Within DFT-PBE, B2 HfCo(110) (slab thickness = 11.2 Å) is found to have a γ_surf of 1.72 J m⁻².
ordered AgAl0.5In0.5W2O8 (space group P2, no. 3) was studied in DFT-PBEsol, where its E_form equals -1.96 eV/atom.